Calculated properties

isolated neutral Cs–Pb diatomic system, in the lowest electronic state located; scalar-relativistic r2SCAN; E$_{HOMO}$ at R = 2.6 Å: -2.71 eV; E$_{HOMO}$ at R = 2.8 Å: -2.90 eV; E$_{HOMO}$ at R = 3 Å: -3.04 eV
isolated neutral Li–Y diatomic system, in the lowest electronic state located; scalar-relativistic r2SCAN; E$_{HOMO}$ at R = 0.35 Å: -3.33 eV; E$_{HOMO}$ at R = 0.4 Å: -2.84 eV; E$_{HOMO}$ at R = 0.45 Å: -2.81 eV; E$_{HOMO}$ at R = 0.5 Å: -2.75 eV; E$_{HOMO}$ at R = 0.6 Å: -3.84 eV; E$_{HOMO}$ at R = 0.7 Å: -3.97 eV
isolated neutral Cd–Hg diatomic system, in the lowest electronic state located; scalar-relativistic r2SCAN; E$_{HOMO}$ at R = 0.9 Å: -6.67 eV; E$_{HOMO}$ at R = 1 Å: -6.34 eV; E$_{HOMO}$ at R = 1.1 Å: -6.05 eV; E$_{HOMO}$ at R = 1.2 Å: -5.58 eV; E$_{HOMO}$ at R = 1.3 Å: -4.68 eV; E$_{HOMO}$ at R = 1.4 Å: -4.22 eV
isolated neutral Mn–Ga diatomic system, in the lowest electronic state located; scalar-relativistic r2SCAN; E$_{HOMO}$ at R = 0.25 Å: -6.40 eV; E$_{HOMO}$ at R = 0.3 Å: -5.43 eV; E$_{HOMO}$ at R = 0.35 Å: -5.52 eV; E$_{HOMO}$ at R = 0.4 Å: -4.50 eV; E$_{HOMO}$ at R = 0.45 Å: -5.41 eV; E$_{HOMO}$ at R = 0.5 Å: -5.13 eV
isolated neutral C–Nb diatomic system, in the lowest electronic state located; scalar-relativistic r2SCAN; E$_{HOMO}$ at R = 0.125 Å: -4.71 eV; E$_{HOMO}$ at R = 0.15 Å: -4.82 eV; E$_{HOMO}$ at R = 0.2 Å: -4.97 eV; E$_{HOMO}$ at R = 0.25 Å: -3.53 eV; E$_{HOMO}$ at R = 0.3 Å: -4.60 eV; E$_{HOMO}$ at R = 0.35 Å: -4.30 eV
an isolated pair of neutral Os and Pt atoms, lowest electronic state found; scalar-relativistic r2SCAN; E$_{HOMO}$ at R = 0.45 Å: -4.58 eV; E$_{HOMO}$ at R = 0.5 Å: -3.40 eV; E$_{HOMO}$ at R = 0.6 Å: -3.99 eV; E$_{HOMO}$ at R = 0.7 Å: -4.73 eV; E$_{HOMO}$ at R = 0.8 Å: -5.21 eV; E$_{HOMO}$ at R = 0.9 Å: -5.25 eV
isolated neutral P–Cr diatomic system, in the lowest electronic state located; scalar-relativistic r2SCAN; E$_{HOMO}$ at R = 0.2 Å: -4.56 eV; E$_{HOMO}$ at R = 0.25 Å: -3.80 eV; E$_{HOMO}$ at R = 0.3 Å: -5.41 eV; E$_{HOMO}$ at R = 0.35 Å: -5.25 eV; E$_{HOMO}$ at R = 0.4 Å: -5.29 eV; E$_{HOMO}$ at R = 0.45 Å: -4.90 eV
an isolated pair of neutral Ni and Nb atoms, lowest electronic state found; scalar-relativistic r2SCAN; E$_{HOMO}$ at R = 2 Å: -3.77 eV
isolated neutral Si–V diatomic system, in the lowest electronic state located; scalar-relativistic r2SCAN; E$_{HOMO}$ at R = 1 Å: -3.57 eV; E$_{HOMO}$ at R = 1.1 Å: -3.64 eV; E$_{HOMO}$ at R = 1.2 Å: -3.20 eV; E$_{HOMO}$ at R = 1.3 Å: -3.43 eV; E$_{HOMO}$ at R = 1.4 Å: -3.94 eV; E$_{HOMO}$ at R = 1.5 Å: -4.16 eV
isolated neutral Na–Rh diatomic system, in the lowest electronic state located; scalar-relativistic r2SCAN; E$_{HOMO}$ at R = 1.8 Å: -4.07 eV; E$_{HOMO}$ at R = 2 Å: -4.08 eV; E$_{HOMO}$ at R = 2.2 Å: -3.90 eV; E$_{HOMO}$ at R = 2.4 Å: -3.88 eV
isolated neutral Mn–Pd diatomic system, in the lowest electronic state located; scalar-relativistic r2SCAN; E$_{HOMO}$ at R = 0.6 Å: -3.51 eV; E$_{HOMO}$ at R = 0.7 Å: -4.18 eV; E$_{HOMO}$ at R = 0.8 Å: -4.29 eV; E$_{HOMO}$ at R = 0.9 Å: -4.39 eV; E$_{HOMO}$ at R = 1 Å: -3.49 eV; E$_{HOMO}$ at R = 1.1 Å: -3.52 eV
isolated neutral Zr–Lu diatomic system, in the lowest electronic state located; scalar-relativistic r2SCAN; E$_{HOMO}$ at R = 0.8 Å: -4.44 eV; E$_{HOMO}$ at R = 0.9 Å: -4.82 eV; E$_{HOMO}$ at R = 1 Å: -4.06 eV; E$_{HOMO}$ at R = 1.1 Å: -3.89 eV; E$_{HOMO}$ at R = 1.2 Å: -3.86 eV; E$_{HOMO}$ at R = 1.3 Å: -3.17 eV
isolated neutral Ge–Mo diatomic system, in the lowest electronic state located; scalar-relativistic r2SCAN; E$_{HOMO}$ at R = 2.2 Å: -4.72 eV
an isolated pair of neutral Zn and Zr atoms, lowest electronic state found; scalar-relativistic r2SCAN; E$_{HOMO}$ at R = 0.7 Å: -3.99 eV; E$_{HOMO}$ at R = 0.8 Å: -3.77 eV; E$_{HOMO}$ at R = 0.9 Å: -3.73 eV; E$_{HOMO}$ at R = 1 Å: -3.66 eV; E$_{HOMO}$ at R = 1.1 Å: -3.54 eV; E$_{HOMO}$ at R = 1.2 Å: -3.37 eV
isolated neutral P–Pt diatomic system, in the lowest electronic state located; scalar-relativistic r2SCAN; E$_{HOMO}$ at R = 1.2 Å: -4.69 eV; E$_{HOMO}$ at R = 1.3 Å: -4.50 eV; E$_{HOMO}$ at R = 1.4 Å: -4.45 eV; E$_{HOMO}$ at R = 1.5 Å: -4.49 eV; E$_{HOMO}$ at R = 1.6 Å: -4.58 eV; E$_{HOMO}$ at R = 1.8 Å: -4.87 eV
isolated neutral H–Cu diatomic system, in the lowest electronic state located; scalar-relativistic r2SCAN; E$_{HOMO}$ at R = 1.2 Å: -5.69 eV